First-principles data

With HSE06 at r²SCAN's lattice, we obtain for a nearest-neighbor H_i–Y_Zr pair in zirconium silicate (ZrSiO4) (space group I4_1/amd) (q = 0, point group C1) (remark: the structure may be metastable in r2SCAN) a d(H–O) at the defect of 0.989 angstrom and a H...O separation between the hydrogen of the defect and the closest acceptor it points towards of 1.896 angstrom.